First-principles data

Within optB88-vdW//r2SCAN+rVV10, tricarbonyl(trimethylenemethane)ruthenium adsorbed on a full inhibitor layer of ethanethiol (bound by EtSH → C2H5S* + ½ H2; 6.3 per nm²) on Ru(0001) (clean surface) (1.57 nm² cell) (remark: not checked against measurements) is found to have an energy of molecular adsorption, with negative values meaning bound of -0.45 eV.

Tris(dimethylamino)silane adsorbed on methyl-functionalized amorphous SiO2 (model of SiOCH) with 2.8 Si-CH3/nm² and 1.4 OH/nm² (1.45 nm² cell) was studied in HSE06-D3(BJ)//r2SCAN+rVV10 (remark: not checked against measurements; one patch of a glass that a learned potential made; the slab may have a lower form), where its energy of molecular adsorption, with negative values meaning bound equals -0.92 eV.

Within rev-vdW-DF2//r2SCAN+rVV10, (cyclopentadienyl)tris(dimethylamido)hafnium adsorbed on a full inhibitor layer of methanethiol (bound by MeSH → CH3S* + ½ H2; 8.1 per nm²) on W(110) (clean surface) (1.48 nm² cell) (remark: not checked against measurements) is found to have an energy of molecular adsorption, with negative values meaning bound of -0.63 eV.

Bis(2,4-dimethylpentadienyl)ruthenium adsorbed on a full inhibitor layer of acetic acid (bound by AcOH + NH2* → C2H3O2* + NH3; 4.3 per nm²), less one molecule per cell, on a-Si3N4 with 4.3 NH2/nm² and 4.3 NH/nm² (1.16 nm² cell) was studied in rev-vdW-DF2//r2SCAN+rVV10 (remark: not checked against measurements; one patch of a glass that a learned potential made; the slab has a lower form), where its energy of molecular adsorption, with negative values meaning bound equals -0.71 eV.

Within r2SCAN+rVV10, RuO4 adsorbed on a full inhibitor layer of trichloro(propyl)silane (bound by Si(nPr)Cl3 → SiC3H7Cl2* + Cl*; 1.7 per nm²) on bare TiN(100) (1.78 nm² cell) (remark: not checked against measurements; its electronic state is in doubt) is found to have an energy of molecular adsorption, with negative values meaning bound of -6.27 eV.

HfCl4 adsorbed on a full inhibitor layer of acetylacetone (enol) (bound by Hacac + OH* → C5H7O2* + H2O; 2.0 per nm²) on amorphous TiO2 with 4.1 OH per nm² (1.46 nm² cell) was studied in rev-vdW-DF2//r2SCAN+rVV10 (remark: not checked against measurements; one patch of a glass that a learned potential made), where its energy of molecular adsorption, with negative values meaning bound equals -1.61 eV.

Within rev-vdW-DF2//r2SCAN+rVV10, H2 adsorbed on a full inhibitor layer of butylphosphonic acid (bound by BuPO3H2 + OH* → PC4H10O3* + H2O; 3.3 per nm²) on non-crystalline HfO2 with 6.7 surface OH groups per square nanometer (1.19 nm² cell) (remark: r2SCAN+rVV10 missed its lab check on layers' densities and losses; one patch of a glass that a learned potential made) is found to have an energy of molecular adsorption, with negative values meaning bound of -0.02 eV.

Within ωB97M-V//r2SCAN+rVV10, (dimethylamino)trimethylsilane adsorbed on non-crystalline Al2O3 with 7.2 surface OH groups per square nanometer (1.11 nm² cell) (remark: not checked against measurements; one patch of a glass that a learned potential made; the slab has a lower form) is found to have an energy of molecular adsorption, with negative values meaning bound of -1.30 eV.

Within rev-vdW-DF2//r2SCAN+rVV10, (cyclopentadienyl)tris(dimethylamido)hafnium adsorbed on a full inhibitor layer of ethanol (bound by EtOH → C2H5O* + ½ H2; 4.7 per nm²) on Cu(111) (clean surface) (1.48 nm² cell) (remark: not checked against measurements) is found to have an energy of molecular adsorption, with negative values meaning bound of -0.42 eV.

3-hexyne adsorbed on Mo(110) (clean surface) (1.12 nm² cell) was studied in RPBE//r2SCAN+rVV10 (remark: not checked against measurements), where its energy of molecular adsorption, with negative values meaning bound equals -2.60 eV.

Within rev-vdW-DF2//r2SCAN+rVV10, HfCl4 adsorbed on a full inhibitor layer of butylphosphonic acid (bound by BuPO3H2 + H* → PC4H10O3* + H2; 5.1 per nm²) on H-passivated Si(100)-2×1 with each dimer atom bonded to one H (1.18 nm² cell) (remark: not checked against measurements) is found to have an energy of molecular adsorption, with negative values meaning bound of -0.37 eV.